With LAK, we obtain for In2CdGeO6 (space group P-6m2) an atomic volume of 13.5 Å^3/atom.